First-principles data

HSE06 on r2SCAN geometries run on amorphous InGaZnO4 (cooled at 3 K/ps), O atom (bonded to 2 Ga and 1 Zn; 3.36 Å from the defect) at interstitial H (charge -1; as H on metal; nearest metals Zn at 1.8 Å, In at 2.0 Å, Zn at 2.1 Å, Ga at 3.1 Å and Ga at 3.4 Å) (remark: such values missed their lab check; a learned potential made the glass; usually not the lowest form at this charge; includes a lasting rearrangement of the glass) finished: C_Q (e²qQ/h) of ¹⁷O = 4.87 MHz